Simulation summary

PtHf2Se3Te3, bromine dopant on a selenium site (site 2 of 3) in a sheet, 1/9 substitution; r2SCAN (remark: doubtful); work function 5.32 eV
ZrTiTe4 [C2/m], sheet, 2 layers; LDA (remark: doubtful); work function 5.09 eV
rhombohedral ordered Ba0.5Ca0.5F(10-10) [R-3m], film thickness 5.0 Å; PBEsol (remark: doubtful); work function 2.64 eV
tetragonal Zn2Au2Sr(100) [P4/nmm], film thickness 4.5 Å; GAM; work function 3.44 eV
MnFe3Co [Imm2], (110) surface, 7.9 Å film; mBEEF (remark: doubtful); work function 4.76 eV
tetragonal Pd3VTi4(110) [P4/mmm], film thickness 6.1 Å; r2SCAN; work function 4.17 eV
hexagonal CuZr6Te2(10-10) [P-62m], film thickness 13.1 Å; optPBE-vdW; work function 3.77 eV
SrCaNiZn [R3m], (11-20) surface, 6.3 Å film; r2SCAN+rVV10; work function 3.05 eV
monoclinic AlAuMgCa(001) [C2/m], film thickness 22.7 Å; HSE06; work function 3.29 eV
tetragonal Cu8P(100) [I4/mmm], film thickness 15.1 Å; r2SCAN+D3(BJ); work function 4.26 eV
monoclinic Sn4Au2Pd(110) [C2/m], film thickness 3.9 Å; r2SCAN; work function 4.44 eV
Co2PtNiCu4 [P3m1], (11-20) surface, 5.1 Å film; HISS; work function 4.38 eV